compound; system; functional; Q_Bader(Mg), mean [e]; Q_Bader(Hf), mean [e]; Q_Bader(Zr), mean [e]; Q_Bader(W), mean [e]; Q_Bader(O), mean [e]
Mg/W co-substituted Hf₀.₅Zr₀.₅O₂ (monoclinic, P21/c) with cation fractions of 6.25% and 6.25%, respectively; σ = 0, single SQS configuration, Hf₁₄Zr₁₄Mg₂W₂O₆₄; r²SCAN+rVV10; 1.77; 2.72; 2.68; 3.14; -1.33